Simulation summary

- clean Si0.25Ge0.75(001)-(2×1) surface, pseudomorphically strained to Si (−3.0% strain), reaction PH3(g) → PH2* + H* (dissociative adsorption) at the two atoms of one dimer (bare Si and bare Si), 2.36 nm² surface cell: r2SCAN+rVV10 (remark: one random arrangement of the alloy) P-Si distance at the transition state (a bond that the reaction forms) 2.28 Å, H-Si distance at the transition state (a bond that the reaction forms) 2.03 Å, P-H distance at the transition state (a bond that the reaction breaks) 1.59 Å, lower bound on the transition state's imaginary frequency 913 cm-1
- clean Si0.75Ge0.25(001)-(2×1) surface, pseudomorphically strained to Si (−1.0% strain), reaction PH3(g) → PH2* + H* (dissociative adsorption) at the two atoms of one dimer (bare Si and bare Si), 2.36 nm² surface cell: r2SCAN+rVV10 (remark: one random arrangement of the alloy) P-Si distance at the transition state (a bond that the reaction forms) 2.28 Å, H-Si distance at the transition state (a bond that the reaction forms) 2.04 Å, P-H distance at the transition state (a bond that the reaction breaks) 1.58 Å, lower bound on the transition state's imaginary frequency 917 cm-1
- clean Si(001) 2×1, reaction PH3(g) → PH2* + H* (dissociative adsorption; PH2 goes to the Si atom and H to the P atom) at the two atoms of one dimer (bare Si and bare P), 2.36 nm² surface cell: r2SCAN+rVV10 P-Si distance at the transition state (a bond that the reaction forms) 2.29 Å, H-P distance at the transition state (a bond that the reaction forms) 1.91 Å, P-H distance at the transition state (a bond that the reaction breaks) 1.60 Å, lower bound on the transition state's imaginary frequency 967 cm-1
- hydrogen-covered silicon (111) surface, reaction PH3(g) + H* → PH2* + H2(g) (exchange with a surface group; the two bonds swap partners) at a surface Si atom, 1.15 nm² surface cell: r2SCAN+rVV10 P-Si distance at the transition state (a bond that the reaction forms) 2.47 Å, H-H distance at the transition state (a bond that the reaction forms) 1.14 Å, P-H distance at the transition state (a bond that the reaction breaks) 1.57 Å, Si-H distance at the transition state (a bond that the reaction breaks) 1.79 Å, lower bound on the transition state's imaginary frequency 1383 cm-1
- otherwise H-covered 4H-SiC(11-20), reaction PH3(g) → PH2* + H* (dissociative adsorption; PH2 goes to the Si atom and H to the C atom) at two bonded surface atoms (bare Si and bare C), 1.07 nm² cell: r2SCAN+rVV10 P-Si distance at the transition state (a bond that the reaction forms) 2.33 Å, H-C distance at the transition state (a bond that the reaction forms) 1.85 Å, P-H distance at the transition state (a bond that the reaction breaks) 1.55 Å, lower bound on the transition state's imaginary frequency 999 cm-1